DFT results

We ran r2SCAN+rVV10 on LaYbSb (I4/mmm) and found that its largest atomic moment is 0.08 μB, its magnetisation is 0.00 T, its size of the spin polarisation at Fermi level is 0.0 % and its lead of parallel spins over the best other order is -16 meV per magnetic atom.
We ran r²SCAN on Ca2Pt2AlH2 (C2/c) (spin polarisation off) and found that its volume is 18.6 Å³ per atom.